First-principles data

The (210) surface of cubic ordered Mg0.75Zn0.25Te (space group #215) (terminated by a half-occupied layer of MgZn over Te) was studied in r2SCAN+rVV10, where its γ_surf equals 0.65 J m⁻². Within DFT-r2SCAN, the (210) surface of orthorhombic LaAu (space group #62) (terminated by Au over La) is found to have a γ_surf of 0.82 J m⁻². Within DFT-r2SCAN, the (001) surface of orthorhombic Ba2CaPd3O6 (space group #69) (terminated by a half-occupied layer of Ba over 2 O) is found to have a γ_surf of 1.15 J m⁻². Within DFT-r2SCAN, the (112) surface of tetragonal Sr2Zn4Ga3Sn (space group #115) (terminated by Ga over Zn) is found to have a γ_surf of 0.79 J m⁻². Within DFT-r2SCAN, the (100) surface of monoclinic YIrO5 (space group #15) (terminated by O over O and YIrO) is found to have a γ_surf of 0.48 J m⁻². The (101) surface of orthorhombic Zr2Te (space group #62) (terminated by Zr over Zr and 2 Te) was studied in DFT-r2SCAN, where its γ_surf equals 1.30 J m⁻². The (001) surface of BaCrF5 (space group P212121) (ending in 2 F over BaF) was studied in r2SCAN+U, where its γ_surf equals 0.38 J m⁻². The (100) surface of orthorhombic perovskite ScCrO3 (terminated by 2 O over ScO) was studied in r2SCAN+U, where its γ_surf equals 1.91 J m⁻².